{"compound": "amorphous InGaZnO4 (a-InGaZnO4)", "system": "O atom (bonded to 2 Ga and 1 Zn at 1.83 to 2.00 Å), quenched sample no. 3, free of defects", "method": "HSE06 on r2SCAN geometries", "remark": "such values missed their lab check; a learned potential made the glass", "¹⁷O quadrupole coupling C_Q (eQV_zz/h) [MHz]": 6.39}